Computed values

LaRu₃SiSb (No. 187), (11-20) slab, 11.5 Å film / DFT (PBEsol) / E_surf 1.64 J/m²
Bi₃SbTe₆ (No. 8), atomically thin sheet, 1 layer / DFT-LDA / EA 4.35 eV